crystal & symmetry & case & method & result \\
\hline
monoclinic Cd$_{5}$Se$_{2}$Te$_{3}$ & Cm & neutral Cd-on-Te antisite (CdTe) (site 3 of 3), 30 atoms per supercell, pure elements as reference & PET-OMat-S (machine-learned potential) & energy of formation 2.71 eV \\
millerite (NiS) & R3m & - & r2SCAN+rVV10 & density of states within about 0.4 eV of the Fermi energy 0.502 states/eV per atom \\